{"compound": "gold adatom defect on an unsupported buckled honeycomb arsenic monolayer", "method": "hybrid DFT (HSE06)", "remark": "not checked against measurements", "binding energy of the free neutral atom to the sheet (positive if bound) [eV]": 1.15}
{"compound": "*CHCHCHC + *O → *CCHCHC + *OH on Ni(111)", "method": "harmonic transition-state theory on RPBE//rev-vdW-DF2", "log10 of the forward rate constant in s⁻¹ (200 °C, per site at unit coverages)": 1.2, "log10 of the forward rate constant in s⁻¹ (300 °C, per site at unit coverages)": 3.4, "log10 of the forward rate constant in s⁻¹ (400 °C, per site at unit coverages)": 5.0, "log10 of the backward rate constant in s⁻¹ (300 °C, per site at unit coverages)": 4.5}
{"compound": "Pca2₁ ZrO2", "system": "single-domain (111) epitaxial film at -2% in-plane biaxial strain, 1 ∥ long axis, 3 ∥ polarization defined relative to the fluorite phase", "method": "DFT (r2SCAN)", "remark": "not checked against measurements", "piezoelectric constant e33 [C/m²]": -1.94, "piezoelectric constant e31 [C/m²]": -1.45, "piezoelectric constant e32 [C/m²]": -2.04, "piezoelectric constant e15 [C/m²]": -0.20, "piezoelectric constant e24 [C/m²]": 0.77}
{"compound": "amorphous 1:3:6 indium-gallium-zinc oxide", "system": "O atom (bonded to 1 In and 2 Ga; to 1 In, 2 Ga and 1 Zn without the defect; 2.93 Å from the defect) at an O vacancy holding one H (charge -1; as H on metal; the missing O was bonded to 1 Ga and 3 Zn; nearest metals Zn at 1.4 Å, Zn at 1.4 Å, Zn at 1.6 Å, Zn at 3.4 Å and Zn at 3.4 Å)", "method": "DFT (r2SCAN)", "remark": "such values missed their lab check; a learned potential made the glass; metals trap two of the electrons, and in HSE06 such forms are almost never as stable as charge +1", "quadrupole coupling C_Q of ¹⁷O [MHz]": 3.78, "field-gradient asymmetry η": 0.80}
{"compound": "CHC adsorbed on Mo(110)", "method": "optB88-vdW//rev-vdW-DF2", "remark": "the same calculation in rev-vdW-DF2 missed its lab check", "formation energy (against CH4(g) and H2(g)) [eV]": 1.11}
{"compound": "amorphous SiO2 with one OH group to six Si (modelled as Si36O75H6)", "system": "reaction Si-O + NH3 → Si-NH2 + H-O of one molecule with one Si-O bond, at one 1.62 Å bond picked as typical, with the attacked Si bonded to 4 O, and the leaving O to 2 Si at an angle of 137° to the bond", "method": "PBE0-D3(BJ) on r²SCAN+rVV10 geometries", "remark": "the same calculation in r2SCAN+rVV10 missed its lab check on reaction energies; the glass is a bond-switching model", "reaction energy (from the free gas and the empty glass, negative if favourable) [eV]": 0.64}
{"compound": "neutral F atom interacting with a neutral Ta atom in vacuum", "system": "lowest-energy electronic solution found, vs. two non-interacting atoms", "method": "scalar-relativistic PBE0", "remark": "not checked against measurements; lacks spin-orbit coupling, which matters here", "interaction energy (1.4 Å apart) [eV]": 0.027, "interaction energy (1.5 Å apart) [eV]": -3.287}
{"compound": "cubic Y2O3", "system": "vacancy on the Y sublattice, -3 charge state, on the 6-fold coordinated Y site (Y–O = 2.28 Å)", "method": "DFT (r2SCAN)", "remark": "such values missed their lab check", "initial-state O 1s binding-energy shift from the perfect crystal (mean over 6 atoms 2.6 Å from the defect's centre) [eV]": -1.46}
{"compound": "CoCp(CO)2 adsorbed on amorphous SiO2 with 4.1 Si-CH3 per nm²", "system": "coverage 0.69 per nm², intact", "method": "r²SCAN+rVV10", "remark": "one small patch, and a learned potential made the glass", "net Bader charge on the adsorbate [e]": 0.02, "vacuum level shift on adsorption [eV]": -0.02}
{"compound": "reaction SiF* → F* + Si* on Si/Ti-terminated C54-TiSi2(131) (axes a < b < c)", "method": "harmonic transition-state theory on rev-vdW-DF2", "remark": "this method missed its lab check on barriers; the saddle is mainly another motion than the bond's breaking", "log10 of the forward rate constant in s⁻¹ (200 °C)": 11.3, "log10 of the forward rate constant in s⁻¹ (300 °C)": 11.5, "log10 of the forward rate constant in s⁻¹ (400 °C)": 11.6, "log10 of the backward rate constant in s⁻¹ (300 °C, per site at unit coverages)": 3.5}
{"compound": "monoclinic HfO2", "space_group": "P21/c", "system": "Al on Hf's site, in its lowest form at each charge", "method": "DD-r²SCAN", "remark": "not checked against measurements", "relaxation volume (charge -1, Fermi level at the valence band top) [Å³]": -3.2, "relaxation volume (charge -1, Fermi level at the conduction band bottom) [Å³]": -4.5, "slope of the formation energy with tensile biaxial strain in the (001) plane (charge -1, Fermi level at the valence band top) [meV/%]": 158, "slope of the formation energy with tensile strain under uniaxial stress along [100] (charge -1, Fermi level at the valence band top) [meV/%]": -14}
{"compound": "melt-quenched amorphous InGaZnO4 (quench rate 3 K/ps)", "system": "O atom (neighbours Ga at 1.83 Å (which has 4 O), Ga at 1.84 Å (4 O), In at 2.25 Å (6 O); 2.84 Å from the defect) at interstitial H (charge -1; as H on metal; nearest metals In at 1.7 Å, Zn at 2.5 Å, Ga at 2.7 Å, Ga at 2.7 Å and Ga at 3.6 Å)", "method": "LAK on r²SCAN geometries", "remark": "such values missed their lab check; a learned potential made the glass; usually not the lowest form at this charge; includes a lasting rearrangement of the glass", "quadrupole coupling C_Q of ¹⁷O [MHz]": 4.74, "field-gradient asymmetry η": 0.47}
{"compound": "one K atom on free-standing monolayer 1T-ZrS2 with one S vacancy in the upper face", "method": "r²SCAN+rVV10", "remark": "not checked against measurements", "barrier to pass through the sheet from where it lands (from above) [eV]": 3.91, "barrier to pass through the sheet from where it lands (from below) [eV]": 4.14, "barrier to pass through the sheet from its deepest site [eV]": 4.18}
{"compound": "Rh", "space_group": "Fm-3m", "system": "Ni_Rh at the (111) intrinsic stacking fault", "method": "PBEsol on r²SCAN geometries", "remark": "not checked against measurements; this method finds another magnetic state", "segregation energy (on the site nearest the fault plane, negative if bound) [eV]": -0.080}
{"compound": "undercoordinated C atom substituting for Si in the topmost layer and bonded only to three C near the boundary between SiO2 and the polar faces of 4H-SiC (model 4)", "system": "0.9 Å into the 4H-SiC from interface 1, the Si face, (0001), of 4H-SiC against SiO2, total charge 0, reaction: C-H → bare C + H on a nearby anion", "method": "HSE06 + transition-state theory with a kT/h prefactor", "remark": "one path at one site in one model; this method missed its lab check", "log10 of the zero-point-corrected forward rate per second (at 125 °C)": -37.7, "log10 of the zero-point-corrected forward rate per second (at 400 °C)": -16.8}
{"compound": "H2 on acac-precovered Ru(0001) (2.5 acac/nm²)", "system": "1.59 nm² cell, acac: acetylacetonate", "method": "rev-vdW-DF2", "remark": "this method missed its lab check on clean surfaces", "adsorption energy (negative if bound) [eV]": -0.48}
{"compound": "methyl-terminated OSG (SiCOH) with Me/Si ≈ 0.33 (Si30C10O55H30 cell)", "system": "one CH4 molecule, most stable location in one simulation box, center-to-nearest-atom distance in undisturbed glass: 2.38 Å, shortest H···H contact: 2.27 Å", "method": "r²SCAN+rVV10", "remark": "not checked against measurements; the glass is a bond-switching model", "solution energy (from the free gas, negative if bound) [eV]": -0.26, "zero-point correction to the solution energy [eV]": 0.04}
{"compound": "cubic AlAs", "system": "P interstitial", "method": "DD-RSH-CAM", "remark": "a lower state may be missing; a charge may not be stable; the guest may have taken a host atom's site; a further charge may be stable; this method missed its lab check", "highest stable charge [e]": 1}
{"compound": "β-Si3N4", "system": "C-on-N substitution adjacent to a C-on-Si substitution, charge 0, spin 1/2, on the N site with 3 Si at a mean 1.73 Å, about Cs symmetry, nucleus: C with 3 N at 1.53 to 1.54 Å and 1 C at 1.55 Å, part of the defect, 1.55 Å from the atom with the most spin", "method": "r²SCAN on HSE06 geometries", "net spin on the atom (in its Voronoi cell) [electrons]": -0.009}
{"compound": "4H-SiC(0001) slab with every top-layer silicon atom terminated by one OH group", "system": "reaction O-H* + MoO2Cl2 → O-MoOCl2(OH)*, A = 0.98 nm², P = 10 Pa", "method": "transition-state theory on rev-vdW-DF2//r²SCAN+rVV10", "remark": "this method missed its lab check on sticking probabilities; a higher saddle may lie on the way; a lower path may exist; an unconfirmed saddle; on the hexagonally stacked one of this polytype's two terraces; with estimated vibrations", "log10 of the rate constant of the reaction from the adsorbed state in s⁻¹ (250 °C)": -3.4}
{"compound": "the gas-phase dissociative ionization e⁻ + Sb(SiH3)2 → Sb(SiH3)⁺ + SiH3 + 2 e⁻", "method": "PBE0-D3(BJ)//ωB97X-D3(BJ)", "remark": "not checked against measurements", "thermochemical threshold energy at 0 K [eV]": 10.65}
{"compound": "amorphous In-Ga-Zn oxide (In:Ga:Zn = 3:1:1)", "system": "In atom (with a share of the trapped electrons; neighbours O at 2.15 and 2.18 Å; nearest metal Zn at 2.85 Å; 1.23 Å from the defect) at an O vacancy (charge 0; the missing O was bonded to 1 In and 3 Zn; nearest metals In at 1.2 Å, Zn at 2.0 Å, Zn at 2.4 Å, Zn at 2.8 Å and Zn at 3.3 Å)", "method": "HSE06 ΔSCF on r²SCAN geometries", "remark": "not checked against measurements; a learned potential made the glass", "core-level In 3d binding-energy shift (relative to its element's mean in the defect-free film) [eV]": 0.05}
{"compound": "N dangling bond (backed by three Ga) with O in place of the N near the interface of SiO2 on the polar faces of GaN", "system": "1.0 Å from the SiO2/N-face GaN(000-1) interface (interface 2), on the GaN side", "method": "hybrid DFT (HSE06)", "remark": "one site in one model; shallow levels aren't counted", "stable charge across the gap of GaN [e]": 0.00}
{"compound": "neutral Sn atom interacting with a neutral Hf atom in vacuum", "system": "CM-frame energies, classical scattering off the repulsive wall of the lowest electronic state found", "method": "scalar-relativistic LDA", "remark": "not checked against measurements", "momentum-transfer cross section (at 100 eV) [Å²]": 5.47, "momentum-transfer cross section (at 300 eV) [Å²]": 3.52, "momentum-transfer cross section (at 1000 eV) [Å²]": 2.02, "momentum-transfer cross section (at 3000 eV) [Å²]": 1.14}